{"formula": "AlGaAs2", "sg": "Cm", "case": "Hg substituting for Ga (site 3 of 3), site fraction 1/9", "xc": "revPBE+D3(BJ)", "remark": "doubtful", "total spin moment per cell [μ_B]": 0.234, "largest local magnetic moment (spin contribution) [μ_B]": 0.030}
{"formula": "Li4SrSe2Br2", "sg": "P4/mmm", "case": "Sb substituting for Se, site fraction 1/8", "xc": "DFT-PBEsol", "total spin moment per cell [μ_B]": 1, "largest local magnetic moment (spin contribution) [μ_B]": 0.266}
{"formula": "Ta2Nb4AsP5", "sg": "Imm2", "case": "Zr substituting for Nb (site 4 of 4), doped with 12.5% zirconium", "xc": "HSEsol", "remark": "doubtful", "total spin moment per cell [μ_B]": 0.014, "largest local magnetic moment (spin contribution) [μ_B]": 0.003}
{"formula": "GaAlO3", "sg": "Cm", "case": "neutral Al vacancy (6-fold site), 30-atom simulation cell", "xc": "DFT-PBE", "total spin moment per cell [μ_B]": 2.999, "largest local magnetic moment (spin contribution) [μ_B]": 0.490}
{"formula": "cubic barium zirconate", "case": "neutral O vacancy, 40-atom simulation cell", "xc": "DFT-PBE", "remark": "doubtful: the moment doesn't fit the electron count, so bands are partly filled on this k-mesh", "total spin moment per cell [μ_B]": 0.695, "largest local magnetic moment (spin contribution) [μ_B]": 0.031}
{"formula": "PbSn3O4", "case": "Cu substituting for Pb in a sheet, site fraction 1/4", "xc": "revPBE+D3", "remark": "doubtful", "total spin moment per cell [μ_B]": 1}
{"formula": "GaAlGeO5", "sg": "Pc", "case": "Cd substituting for Ga (6-fold site), site fraction 1/4", "xc": "DFT-PBE", "remark": "doubtful", "total spin moment per cell [μ_B]": 0.500, "largest local magnetic moment (spin contribution) [μ_B]": 0.115}
{"formula": "Sc2ZnS4", "sg": "Fd-3m", "case": "neutral Sc vacancy, 28-atom cell", "xc": "DFT-PBE", "remark": "doubtful: the moment doesn't fit the electron count, so bands are partly filled on this k-mesh", "total spin moment per cell [μ_B]": 2.005, "largest local magnetic moment (spin contribution) [μ_B]": 0.255}
{"formula": "Li2PNO6", "sg": "R32", "case": "Pt substituting for Li, doped with 25% platinum", "xc": "RPBE", "total spin moment per cell [μ_B]": 1.069, "largest local magnetic moment (spin contribution) [μ_B]": 0.927}
{"formula": "K2SnGeSb2", "sg": "P3m1", "case": "In substituting for Sn (site 1 of 2), 1 in 8", "xc": "DFT (LDA)", "remark": "doubtful", "total spin moment per cell [μ_B]": 0.000, "largest local magnetic moment (spin contribution) [μ_B]": 0.000}
{"formula": "beta-silicon nitride", "case": "neutral N vacancy (site 1 of 2), 28-atom simulation cell", "xc": "WC", "remark": "doubtful", "total spin moment per cell [μ_B]": 0.482, "largest local magnetic moment (spin contribution) [μ_B]": 0.127}
{"formula": "BiSbSeTe2", "sg": "Cm", "case": "neutral Sb vacancy (site 1 of 2), 30-atom cell", "xc": "rev-vdW-DF2", "remark": "doubtful", "total spin moment per cell [μ_B]": 1.045}
{"formula": "cubic perovskite barium manganite", "case": "neutral O interstitial, 40-atom simulation cell", "xc": "WC", "total spin moment per cell [μ_B]": 0.003, "largest local magnetic moment (spin contribution) [μ_B]": 2.458}
{"formula": "α-cadmium sulfate", "case": "In substituting for Cd, site fraction 1/4", "xc": "PBE+D3(BJ)", "remark": "doubtful", "total spin moment per cell [μ_B]": 0.330, "largest local magnetic moment (spin contribution) [μ_B]": 0.258}
{"formula": "half-Heusler lithium zinc antimonide", "case": "Sn substituting for Sb, site fraction 1/8", "xc": "DFT-PBEsol", "remark": "doubtful", "total spin moment per cell [μ_B]": 0.371, "largest local magnetic moment (spin contribution) [μ_B]": 0.050}
{"formula": "Sc3AlIn2N6", "sg": "P31m", "case": "neutral N interstitial, 36-atom cell", "xc": "DFT-PBEsol", "total spin moment per cell [μ_B]": 1, "largest local magnetic moment (spin contribution) [μ_B]": 0.195}